Within rev-vdW-DF2, the band of the bend of SiH bonded to three Si (6 modes per cell) at the reacting site after the step SiH2Cl2(g) → SiHCl2* + H* (at two bonded surface atoms (bare Si and bare Si)) on Si(110) surface with all other sites capped by H (in-plane cell area of 1.3 nm²) (remark: not checked against measurements; the product may have lower forms) is found to have an infrared band strength per cell for out-of-plane polarisation of 3.5 km/mol.